formula & space group & system & theory & remark & result \\
\hline
Ge4SeS3 & P-1 & Ru-for-Ge substitution (Ru_Ge), ordered-alloy cell, site 2i, S coordination number 3, mean interatomic distance to these S atoms 2.44 Å & r2SCAN+rVV10 & this charge state isn't settled & d_NN(Ru–S) at q = -2 2.35 Å; off-center distance of the Ru dopant, charge state -2 0.95 Å \\
a single Ni adatom on Pt(111) & - & - & DFT-PBEsol & the same calculation in r2SCAN+rVV10 missed its lab check on barriers & minimum activation energy for surface diffusion by hopping 0.251 eV \\
Ni(CH3CH(CH3)NCHCHNC(CH3)CH3) adsorbed on Ni/Si-terminated NiSi(010) (axes b < a < c) & - & - & rev-vdW-DF2 & this method missed its lab check & reaction energy to form it from solid nickel and gaseous CH4, NH3 and H2 4.97 eV \\
gas-phase reaction Pt(acac)2 + SiH2Cl2 → Pt(SiHCl2)(acac) + Hacac & - & Hacac: acetylacetone (enol), acac: acetylacetonate & ωB97X-D3(BJ) & - & ΔS_TS (298 K, 1 bar, singlet, step 1 of 2, vs. separated reactants) -149.4 J/(mol K); zero-point correction to the barrier measured from the separated reactants for step 1 of 2 on the singlet pathway -2.5 kJ/mol \\
one Pb atom on free-standing monolayer 1T-TiS2 with two S vacancies, one in each face and as close as they can be & - & where it lands, in a periodic sheet of 46 atoms & r2SCAN+rVV10 & - & electron work function at the surface on the atom's side 5.24 eV \\
gaseous BMe3(NHMe2) & - & name: (dimethylamine)trimethylboron & binary-encounter-Bethe (BEB) theory on Hartree-Fock orbitals with an ωB97M-V threshold & not checked against measurements & σ_ion (total, electron impact, 10 eV) 0.178 Å²; σ_ion (total, electron impact, 12 eV) 0.809 Å²; σ_ion (total, electron impact, 15 eV) 2.44 Å²; σ_ion (total, electron impact, 20 eV) 6.71 Å²; σ_ion (total, electron impact, 30 eV) 13.1 Å²; σ_ion (total, electron impact, 50 eV) 18.4 Å² \\
Ta2O5 glass & - & one triplet O2 molecule, at rest in the lowest-energy site of one cell, centered 2.25 Å from the nearest atom of the pristine glass, shortest O–O contact 2.41 Å & r2SCAN+rVV10 & a learned potential made the glass; the search can miss sites where the gas takes an electron or reacts & q_Bader(molecule) -0.04 e; on-molecule spin as a fraction of the free-molecule spin (S/S_free) 0.97; molecular bond length d 1.220 Å; largest shift in position of a host atom 0.24 Å; strain energy E_strain of the host glass 0.19 eV \\
indium zinc oxide (amorphous, 2 In per 1 Zn) & - & O atom (bonded to 3 In and 1 Zn; 3.89 Å from the defect) at interstitial H (charge -1; as a hydroxyl; nearest metals Zn at 2.4 Å, In at 2.5 Å, Zn at 2.8 Å, Zn at 2.8 Å and Zn at 2.9 Å) & DFT (r2SCAN) & such values missed their lab check; a learned potential made the glass; it may ionize in a larger cell; metals trap two of the electrons, and in HSE06 such forms are almost never as stable as charge +1; includes a lasting rearrangement of the glass; the sign means little, as η is near 1 & C_Q(¹⁷O) 1.93 MHz; EFG asymmetry parameter η 0.90 \\
aqueous Ti(OH)2F-OTi(OH)3 + H2O2 reaction (Ti–O cleaved, etchant O–O bond preserved, TiO2 cluster model) & - & 3 additional explicit waters, etchant concentration 1 mol/L, via initial coordination of the entering group to the metal & ωB97M-V/SMD//B3LYP-D4 & this method missed its lab check; includes the metal's uptake of water; the metal may hold too few waters; forms with a further bridge, which can be much lower, were left out & complexation free energy at 25 °C (reactant complex minus separated reactants) -12.6 kJ/mol; Gibbs free energy difference ΔG at 25 °C of transition state 1 (Ti-O formation accompanied by H transfer) with respect to the sum of the isolated reactants 0.4 kJ/mol; Gibbs free energy of the first intermediate (bond intact, new non-water ligand on the metal) relative to the separated reactants at 25 °C -33.0 kJ/mol; G(TS2) − G(separated reactants) for H transfer at 25 °C -32.2 kJ/mol; ΔG(separated reactants → Int2) at 25 °C, with the bond still intact and a new ligand other than water on the metal -54.4 kJ/mol; G(TS3, H transfer) − G(isolated reactants) at 25 °C -5.2 kJ/mol \\
heavily doped AlAs (F-43m) with 3.12% substitution of Al by Be ([Be] = 6.8×10²⁰ cm⁻³) & - & neutral dopants arranged periodically, fixed undoped r2SCAN cell, without spin-orbit interaction & HSE06 on r2SCAN geometries & this method missed its lab check & optical m* for p-type carriers 0.527 m₀; ω_p (unscreened) 1.34 eV \\
hydroxylated hexagonal La2O3(0001) (10.0 OH/nm²) & - & O atom (bonded to H and C, and to La of the surface; donating an H bond to O) of intact adsorbed MeOH, θ = 0.83 nm⁻² & HSE06 ΔSCF on r2SCAN+rVV10 geometries & its lab check passed, but had no case like this; one of several forms of this termination; the surface is metastable, as it has a lower form; the substrate's O line converged slowly; a bond of the surface opens; a little less sure, as it converged slowly & O 1s core-level shift with respect to the substrate line 4.39 eV \\
gaseous [ZnF2]2 & - & name: zinc difluoride dimer & G0W0@ωB97X-D3(BJ)//ωB97X-D3(BJ) & not checked against measurements & negative of the energy of occupied level 2 relative to vacuum, counted from the highest, degenerate levels grouped 13.8 eV; negative of the energy of occupied level 3 relative to vacuum, counted from the highest, degenerate levels grouped 14.3 eV; negative of the energy of occupied level 4 relative to vacuum, counted from the highest, degenerate levels grouped 14.6 eV; negative of the energy of occupied level 5 relative to vacuum, counted from the highest, degenerate levels grouped 14.9 eV; negative of the energy of occupied level 6 relative to vacuum, counted from the highest, degenerate levels grouped 15.5 eV; negative of the energy of occupied level 7 relative to vacuum, counted from the highest, degenerate levels grouped 15.8 eV \\
the reaction AlCl3* → AlCl2* + Cl* on Al-terminated Al3Ta(110) precovered with 7.2 Br per nm² & - & 1.4 nm² cell & rev-vdW-DF2 & this method missed its lab check on clean surfaces' barriers; the layer has a lower arrangement that the search missed; the surface itself rearranges; may include a further rebuilding of the surface; it binds differently on the clean surface & ΔΔE_TS (covered − clean, each vs. gas phase) 1.60 eV \\
clean (10-10) surface of wurtzite ZnO & - & surface Zn atom (bonded to 3 O, and to N of the adsorbate; 0.1 Å above the adsorbate-free surface's top heavy atom) beside the adsorbed product of the step SiH3* → SiH2* + H* (earlier: SiH3(NiPr2) dissociates at its bond to NiPr2), θ = 0.75 nm⁻² & HSE06 ΔSCF on r2SCAN+rVV10 geometries & its lab check passed, but had no case like this; its calibration, in a metal, may not carry over; the product may have lower forms & Zn 2p3/2 binding energy (referenced to the vacuum level of the adsorbate-free surface, calibrated to one measured line) 1026.00 eV \\
the aqueous cleavage of the Si-C bond of Si(OH)3-CH2F (a cluster model of a low-k film, as made or after a plasma) by OH⁻ & - & 3 further explicit waters, etchant at 1 mol/L, associative path & r2SCAN-D4/SMD//B3LYP-D4 & this method missed its lab check & complexation free energy at 25 °C (reactant complex minus separated reactants) -18.4 kJ/mol; free energy of the Si–O bond-forming transition state TS1 relative to the isolated reactants at 25 °C 28.5 kJ/mol; ΔG_IM relative to the sum of the isolated reactants (adduct intermediate, T = 25 °C) 4.4 kJ/mol; ΔG‡(TS2) with respect to the separated reactants for Si–C scission with H transfer at 25 °C 88.0 kJ/mol; G_rel of the product complex (25 °C, reference: infinitely separated reactants) -122.3 kJ/mol \\
baddeleyite-type hafnium oxide & - & Sr–Si defect pair (Sr_Hf–Si_Hf), charge -1, spin 1/2, about C1 symmetry, nucleus: O with 1 Si at 1.73 Å, 1 Hf at 2.26 Å and 1 Sr at 2.61 Å, 2.08 Å from the atom with the most spin & hybrid DFT (HSE06) & this charge is never the stable one & p-orbital spin population in the atom's PAW sphere 0.395 electrons \\